{"formula": "bare Co(0001)", "case": "ordered monolayer of the carboxylic acid C7HF5O2 (R-COOH → RCOO* + ½ H2, R = pentafluorophenyl), 2.72 molecules per nm², 1 per cell", "xc": "rev-vdW-DF2", "remark": "not checked against measurements; uncertain by about 0.2 μB", "adsorption-induced change in the spin magnetic moment of the ferromagnetic slab [μB per molecule]": -0.1}
{"formula": "adsorbate-free Ni(111) surface", "case": "ordered monolayer of the thiol C12H10S (R-SH → RS* + ½ H2, R = biphenyl-4-yl), 3.21 molecules per nm², 1 per cell", "xc": "rev-vdW-DF2", "remark": "not checked against measurements; uncertain by about 0.2 μB", "adsorption-induced change in the spin magnetic moment of the ferromagnetic slab [μB per molecule]": -0.7}